Calculated properties

- BCl3/α-Al2O3(0001) (clean surface), coverage 0.73 per nm², reacted: split into BCl2 (on Al and O) and Cl (on Al), 1 B-Cl bond opened: r2SCAN+rVV10 (remark: not checked against measurements; other products may be lower) adsorption energy with surface reaction, referenced to the gas-phase molecule (exothermic negative) -2.92 eV
- a-InGaZnO4 at a low density of 4.75 g/cm³, Ga atom (bonded to 4 O at 1.82 to 1.87 Å), defect-free, quenched sample 4: HSE06 on r2SCAN geometries (remark: such values missed their lab check; a learned potential made the glass) ⁷¹Ga quadrupolar coupling constant C_Q 10.6 MHz